tetragonal Li2 Nb1 O6 Ta1 (P4mm); r2SCAN meta-GGA; energy above hull (E_hull) 91 meV atom⁻¹; E_coh 6.24 eV atom⁻¹; calculated density 5.13 g cm⁻³; formation energy with SOC -2.779 eV atom⁻¹
orthorhombic CaHAsO4·H2O (Pbcn); r2SCAN+rVV10; area-normalized exfoliation energy 27.0 meV Å⁻²; E_exf per atom 37 meV atom⁻¹; interlayer binding energy without relaxation of the isolated layer 35.9 meV Å⁻²; ionisation energy I of the free-standing layer 8.41 eV
monoclinic Bi6 Hf1 O16 P2 (C2), antisite bismuth on the hafnium sublattice (Bi_Hf); HSE06 hybrid DFT; (-/3-) charge transition level above the VBM 4.01 eV; (-/3-) charge transition level below the CBM 0.10 eV
chalcopyrite silver aluminum diselenide, antisite selenium on the aluminum sublattice (Se_Al), in the growth that favours it most; r2SCAN with HSE06 band edges; formation energy in the +1 charge state with the Fermi level at the valence band maximum 0.94 eV; formation energy in the 0 charge state with the Fermi level at the valence band maximum 1.70 eV; formation energy in the -1 charge state with the Fermi level at the valence band maximum 2.91 eV; formation energy in the -2 charge state with the Fermi level at the valence band maximum 5.09 eV; formation energy in the -3 charge state with the Fermi level at the valence band maximum 7.28 eV